PBE predicts that InAl5P6 [Cm, monoclinic] (cell parameters taken from InGa5P6) has a theoretical direct gap E_g,dir of 1.607 eV.
r2SCAN predicts that PdAu4Cu3Sn4 [C2/m] (-1.2% uniaxial strain along [001]) has a volume per atom of 18.2 A^3/atom.